Simulation summary

Cs3 H5 Pd1 (space group P4/mbm), neutral missing Pd atom (VPd), supercell of 36 atoms by HSE06 hybrid DFT => calculated maximum gap around the Fermi energy 2.554 eV, calculated occupied-unoccupied gap 0.175 eV, M_tot per cell 0.001 μ_B, largest on-site spin moment 0.000 μ_B
Cu1 P4, (010)-cut slab, about 7 Å thick, with antimony in place of the outermost phosphorus by DFT-LDA => DOS within ~0.2 eV of E_F 0.397 states/eV per atom
F5 Fr4 Tl1 (space group I4), O substitutional on F (OF) (5-fold site), 1/15 substitution by DFT (PBEsol) => energy of substitution 3.64 eV
InGaSb2 (space group I-42d), Si substituting for In, 1 in 8 by r²SCAN+rVV10 (remark: doubtful) => energy of substitution 1.50 eV
Al7 As7 In1 Sb1 (space group Cm), P substitutional on As (PAs) (site 1 of 7), 1/21 substitution by DFT (PBEsol) => energy of substitution -0.20 eV
chalcopyrite ZnSnAs₂ (space group I-42d), Ga substitutional on Sn (GaSn), 1/8 substitution by DFT (PBEsol) => energy of substitution -0.07 eV
L12 PtNi₃ (space group Pm-3m), Si substitutional on Pt (SiPt), 1/8 substitution by r2SCAN meta-GGA => DOS within ~0.4 eV of E_F 1.013 states/eV per atom, spin polarization around the Fermi energy -66.57 %, M_tot per cell 20.51 μ_B, largest on-site spin moment 0.862 μ_B
Mg1 O3 Si1 (space group Imm2), S substitutional on O (SO) (site 1 of 4), 1/18 substitution by WC => calculated maximum gap around the Fermi energy 3.183 eV, calculated occupied-unoccupied gap 3.183 eV [measured: undoped Mg1 O3 Si1 (enstatite, Pbca): band gap 8.8 eV (300 K, normal-incidence specular reflectance)]
La5Rh2Au (space group Fmmm), Ag substituting for Rh, 1 in 8 by r2SCAN meta-GGA => DOS within ~0.4 eV of E_F 1.032 states/eV per atom
Ag2 Cl3 Na1 (space group I4/mmm) by HISS => calculated bandgap energy 3.61 eV
Ca3 La3 Pd4 (space group C2), Li substitutional on Pd (LiPd) (site 1 of 3), 1/12 substitution by r²SCAN+SOC (remark: doubtful: it includes the strain energy of another functional's geometry) => energy of substitution 1.90 eV
Mo1 Nb2 Se6 (space group P-1), neutral Nb interstitial (Nbᵢ), 36-atom host supercell, chemical potentials taken from the elemental phases by rVV10 => defect formation energy 0.46 eV